Simulation summary

MgBeGe2P4 (C2) by evGW@r2SCAN => strong-absorption onset (α = 10 μm⁻¹) 2.879 eV, reflectance at 589 nm 28.45 %, RI at 589 nm 3.286, extinction coefficient k at 589 nm 0.004, RI at 193 nm 2.011, extinction coefficient k at 193 nm 2.775